Calculated properties

IrSi (Pnma, #62), missing Si atom (V_Si)
functional: DFT-r2SCAN
remark: this method missed its lab check on diffusion in compounds; the perfect crystal would probably distort at 0 K; the crystal distorts easily, so it may depend on the cell; may not be converged with the cell's size
activation energy for diffusion along b (formation + migration), stoichiometric crystal at 300 °C: 3.11 eV